Computed values

[PET-OMAD-S+D3(BJ) (machine-learned potential)] ordered YSc1.5In0.5N3 (C2/m): bulk modulus = 191 GPa